First-principles data

Q: What does HSE06 (relaxed in HSE06) give for amorphous InGaZnO4 with one O atom replaced by F (mean over sites) (remark: a learned potential made the glass; not checked against measurements; a lower hop is often missed; one hop doesn't show how mobile it is; the sites that gave a value needn't be typical)?
A: The lowest single-hop barrier (charge +1, F moves to another place) is 1.81 eV.